Computed values

| crystal | space group | case | method | net spin on the atom (in its Voronoi cell) [electrons] | net s spin on the atom (in its PAW sphere) [electrons] | net p spin on the atom (in its PAW sphere) [electrons] | net d spin on the atom (in its PAW sphere) [electrons] |
|---|---|---|---|---|---|---|---|
| diamond cubic Si | Fd$\bar{3}$m | Cr interstitial neighboring a substitutional Ge atom, charge +1, spin 5/2, about C2v symmetry, nucleus: Si with 3 Si at 2.33 to 2.41 Å, 1 Ge at 2.46 Å and 1 Cr at 2.49 Å, 2.49 Å from the atom with the most spin, mean of 2 alike | HSE06 | 0.088 | -0.004 | 0.016 | 0.009 |